Computed values

Crystal & Symmetry & System & Functional & Remark & Result \\
\hline
AlN(10-10) with coadsorbed OH and H, one on each first-layer Al and N atom, respectively & - & Ti atom (bonded to 4 Cl, and to 2 O of the surface) of intact adsorbed TiCl4, θ = 1.08 nm⁻² & r2SCAN on r2SCAN+rVV10 geometries & the surface is metastable, as it has a lower form; less sure, as electrons probably drifted into a level that the hole pulls down & Bader charge on Ti in the core-hole state, including the charge of the hole 1.88 e; Bader electrons gained by the adsorbate upon core-hole creation (overestimates the charge transfer) 0.30 \\
wurtzite zinc oxide & P6$_{3}$mc & hydrogen at the oxygen position, defect charge of +1 & HSE06 (partly with r2SCAN force constants) + T-matrix & not checked against measurements; the defect's scattering is probably a little low; a charged defect's resonance can depend on the cell's size; rough, as an atom is too loosely held to be harmonic & frequency of the lowest phonon-scattering resonance, sharp or broad, determined from scattering phase shifts 1.1 THz \\